Simulation summary

Crystal, Space group, Case, Functional, Remark, Average outward displacement of the defect's nearest neighbors [Å], Maximum change in position of a host atom [Å]
KMnF2Cl2, C2/m, "neutral K vacancy, 24-atom cell", DFT-r2SCAN, not the ground state, 0.045, 0.226